Calculated properties

Task: estimate the DFT (PBE) result for the (11-20) surface plane of BaIr in P63/mmc.
Answer: E_vac − EF 2.49 eV

Task: estimate the r2SCAN meta-GGA result for AgCuHgI4 in I-4.
Answer: net magnetic moment μ 0.00 μB per atom